Calculations on VPt₂Zn in P4/mmm, no. 123 with DFT (r2SCAN) yield a theoretical Eg (with SOC) of 0.00 eV.
With hybrid DFT (HSE06), we obtain for Pb₂Bi₂Te₅ in P-3m1, no. 164 a theoretical Eg (with SOC) of 0.00 eV.
With r2SCAN+U, we obtain for K₄HgPu₃O₁₂ in P-1, no. 2 a theoretical Eg (with SOC) of 1.01 eV.
With DFT (r2SCAN), we obtain for Ta₃Nb₃Rh₂ in R32, no. 155 a theoretical Eg (with SOC) of 0.00 eV.
With DFT (r2SCAN), we obtain for Y₂Ir₃CuAl₄ in P-4m2, no. 115 a theoretical Eg (with SOC) of 0.00 eV.
Calculations on LiSn₂Br₆ in Pnnm, no. 58 with r2SCAN+rVV10 yield a theoretical Eg (with SOC) of 0.00 eV.
With hybrid DFT (HSE06), we obtain for MgNbRuIr in F-43m a theoretical Eg (with SOC) of 0.00 eV.
With DFT (r2SCAN), we obtain for Sc₆Rh₅Au in Cmmm, no. 65 a theoretical Eg (with SOC) of 0.00 eV.
Calculations on Sc₆SnSb₂Se₃ in C2/m, no. 12 with DFT (r2SCAN) yield a theoretical Eg (with SOC) of 0.00 eV.
With DFT (r2SCAN), we obtain for La₃IrSn₂ in Pnma, no. 62 a theoretical Eg (with SOC) of 0.00 eV.
With DFT (r2SCAN), we obtain for RuRh₂Pt₂ in Immm, no. 71 a theoretical Eg (with SOC) of 0.00 eV.
Calculations on MgIn5Sn2 in Pbam with DFT (r2SCAN) yield a theoretical Eg (with SOC) of 0.00 eV.